- LaRu2SiN [Cmcm, No. 63]: r2SCAN meta-GGA density 8.13 g/cc, formation energy with respect to competing phases 144 meV/atom, E_coh per atom 6.03 eV/atom, DOS(EF) 0.42 per eV per atom
- CaSi2B2O8 [Pnma]: r2SCAN meta-GGA density 2.99 g/cc, formation energy with respect to competing phases -13 meV/atom, E_coh per atom 6.57 eV/atom; vs experiment: density 3 g/cm³ (danburite, 298 K)
- FrRb11(OCN)11(SCN) [P1, No. 1]: r²SCANh density 3.06 g/cc, formation energy with respect to competing phases 46 meV/atom
- LiBiSe2 [Fd-3m, No. 227]: r2SCAN meta-GGA density 6.37 g/cc, formation energy with respect to competing phases -14 meV/atom, E_coh per atom 3.05 eV/atom